DFT results

NaY$_2$AgSe$_4$ (P2/m, monoclinic) | DD-r2SCANH | computed E$_{gap}$: 2.89 eV